formula, space group, case, method, result
VFe2C, Pna21, -, BEEF-vdW, density of states within about 0.4 eV of the Fermi energy 0.913 states/eV per atom; spin polarisation in the vicinity of the Fermi level -21.40 %; highest spin magnetic moment among all atomic sites 1.074 μ_B
ordered Sn₀.₅Si₀.₅O₂, "P312, #149", under biaxial strain of -3% in the (0001) plane, PBEsol, m_h* (harmonic average over directions) 1.029 m₀; strain energy E_s 8.597 meV/atom; half-trace of the in-plane stress tensor (compression negative) -1.997 GPa
Fe₄Ir₂GaSn, "P-4m2, #115", -, PET-OMat-S (machine-learned potential), bulk modulus B 178 GPa
Ni₃Ga, "I4/mmm, #139", -, PBEsol, E_form -0.3 eV/atom